Crystal & Symmetry & Theory & Remark & Energy of formation [eV/atom] \\
\hline
Nb5S2 & I4/mmm & SCAN+rVV10 & doubtful: it includes the strain energy of another functional's geometry & -0.7 \\
Zr$_{2}$Ta$_{3}$Si$_{4}$ & P2$_{1}$/c, monoclinic & MACE-MPA-0 (machine-learned potential) & - & -0.8 \\
TaW$_{2}$Mo$_{2}$ & R$\bar{3}$m, rhombohedral & DFT (PBEsol) & - & -0.1 \\
ZrCrB & P4/nmm, tetragonal & rev-vdW-DF2 & doubtful: it includes the strain energy of another functional's geometry & -0.5 \\